Computed values

[PET-OMAD-S+D3(BJ) (machine-learned potential)] hexagonal RbCdCl3 (space group P63mc): lowest optical phonon at the zone centre (negative if imaginary) = 14.36 cm⁻¹
[r²SCAN] tetragonal PbSrTi2O6 (space group P4mm): hole mass (harmonic mean over directions) = 1.515 m_e